Calculated properties

LiBaN (P4₂/mmc)
functional: PBEsol
ΔE_f: -0.48 eV atom⁻¹

Y₂PdZnAl₄ (Amm2)
functional: r2SCAN
ΔE_f: -0.65 eV atom⁻¹

Sr₂SI₂ (R-3m)
functional: optB86b-vdW
remark: without LO-TO splitting
highest optical phonon frequency at Γ: 218 cm-1

AgCuSb (F-43m)
functional: PET-OMAD-S (machine-learned potential)
K_0: 86 GPa

Ag₂ZnSnTe₄ (I-4), +0.75% (001) biaxial strain
functional: evGW0@r²SCAN
computed energy gap: 0.80 eV

Al₂SiO₅ (Cmcm)
functional: HSE06+BSE
RI at 589 nm (incl. excitons): 1.787
experiment: Al2SiO5 (sillimanite, Pnma): refractive index = 1.66 (at 589 nm, single average value)

LaMnRuP2 (I-4m2)
functional: HSE06
N(E) within ~0.4 eV of E_F: 0.374 states/eV per atom

LiRuF₆ (P312)
functional: PBEsol
remark: doubtful
reciprocal of the direction-averaged inverse hole effective mass: 5.094 mₑ

WMoAl₂ (Pmmm)
functional: PBEsol
remark: without LO-TO splitting
highest optical phonon frequency at Γ: 384 cm-1

Cs2ZrCl4Br2 (C2/m)
functional: PBEsol
remark: doubtful
effective mass of electrons: 2.06 mₑ

TaCuAl (I4mm)
functional: r²SCAN+SOC
remark: doubtful: it includes the strain energy of another functional's geometry
ΔE_f: -0.21 eV atom⁻¹

PtAg₄Sn (C2/m)
functional: PET-OMat-S (machine-learned potential)
K_0: 97 GPa